Simulation summary

Compound & Symmetry & Case & Theory & Remark & Result \\
\hline
C-type Y2O3 & - & substitutional F impurity at the O site adjacent to H at an interstitial site, charge -1, spin 1/2, about C1 symmetry, nucleus: O with 4 Y at 2.22 to 2.30 Å, 4.05 Å from the atom with the most spin & PBEsol on HSE06 geometries & the sign means little, as η is near 1 & quadrupole coupling eQVzz/h of ¹⁷O 0.85 MHz \\
monoclinic HfO2 & P21/c & Sc on Hf's site next to interstitial H, charge -1, spin 1/2, about C1 symmetry, nucleus: O with 1 H at 0.99 Å, 1 Sc at 2.12 Å and 2 Hf at 2.19 to 2.21 Å, 2.19 Å from the atom with the most spin & r2SCAN on HSE06 geometries & this charge is never the stable one & quadrupole coupling eQVzz/h of ¹⁷O -6.17 MHz; net spin on the atom (in its Voronoi cell) 0.053 electrons \\
ZrSiO4 & I4_1/amd, #141 & substitutional N impurity at the O site adjacent to an O-site vacancy, charge 0, spin 1/2, about Cs symmetry, nucleus: O with 1 Si at 1.63 Å and 2 Zr at 2.16 to 2.24 Å, 3.54 Å from the atom with the most spin, mean of 2 alike & r2SCAN on HSE06 geometries & this charge is never the stable one & quadrupole coupling eQVzz/h of ¹⁷O -2.35 MHz; net spin on the atom (in its Voronoi cell) 0.029 electrons \\
MgO & - & substitutional Li impurity at the Mg site adjacent to a Mg-site vacancy, charge -1, spin 1, about C2v symmetry, nucleus: O with 6 Mg at 2.08 to 2.14 Å, 2.93 Å from the atom with the most spin, mean of 4 alike & r2SCAN on HSE06 geometries & - & quadrupole coupling eQVzz/h of ¹⁷O -0.57 MHz; net spin on the atom (in its Voronoi cell) 0.027 electrons \\
monoclinic ZrO2 & - & substitutional Cl impurity at the O site adjacent to a substitutional Nb impurity at the Zr site, charge -1, spin 1/2, on the O site with 3 Zr at a mean 2.09 Å, about C1 symmetry, nucleus: O with 3 Zr at 2.05 to 2.16 Å, 3.42 Å from the atom with the most spin & r2SCAN on HSE06 geometries & - & quadrupole coupling eQVzz/h of ¹⁷O -0.48 MHz; net spin on the atom (in its Voronoi cell) 0.019 electrons \\
HfSiO4 & I41/amd & vanadium (V, which isn't a vacancy) on Hf's site, charge 0, spin 1/2, about D2d symmetry, nucleus: O with 1 Si at 1.63 Å, 1 Hf at 2.11 Å and 1 V at 2.17 Å, 2.17 Å from the atom with the most spin, mean of 4 alike & r2SCAN on HSE06 geometries & - & quadrupole coupling eQVzz/h of ¹⁷O 3.82 MHz; net spin on the atom (in its Voronoi cell) -0.026 electrons \\
c-In2O3 & - & substitutional P impurity at the O site, charge +2, spin 1/2, about C1 symmetry, nucleus: O with 4 In at 2.13 to 2.24 Å, 3.55 Å from the atom with the most spin & r2SCAN on HSE06 geometries & this charge is never the stable one & quadrupole coupling eQVzz/h of ¹⁷O 1.54 MHz; net spin on the atom (in its Voronoi cell) 0.036 electrons \\
corundum (Al2O3) & - & substitutional Hf impurity at the Al site adjacent to a substitutional Hf impurity at the Al site, charge +1, spin 1/2, about D3 symmetry, nucleus: O with 4 Al at 1.81 to 1.98 Å, 4.49 Å from the atom with the most spin, mean of 6 alike & r2SCAN on HSE06 geometries & - & quadrupole coupling eQVzz/h of ¹⁷O 2.45 MHz; net spin on the atom (in its Voronoi cell) 0.001 electrons \\